First-principles data

Crystal; Space group; System; Method; Calculated band gap [eV]
Ca5TeSe4; Immm; at 1 GPa; TPSSh; 2.37
Cr2Ti; Fd-3m, #227; -0.5% strain applied along the [111] axis; hybrid DFT (HSE06); 0.00
WBaSe4; I41/amd, #141; under biaxial strain of +2% in the (001) plane; SCAN+rVV10; 1.27
AlSiS; R-3m, #166; P = 2 GPa; HSE06+D3(BJ); 1.43